## Y2Ir4SnGe3 (space group P-4m2)
r2SCAN results
Im ε_inter at ħω = 0.5 eV: 31
Im ε_inter at ħω = 0.75 eV: 45
Im ε_inter at ħω = 1 eV: 36
Im ε_inter at ħω = 1.25 eV: 25
Im ε_inter at ħω = 1.5 eV: 19
Im ε_inter at ħω = 2 eV: 18

## La2Pt3AgSn4 (space group P-4m2)
r2SCAN results
Im ε_inter at ħω = 3 eV: 10
Im ε_inter at ħω = 5 eV: 7.3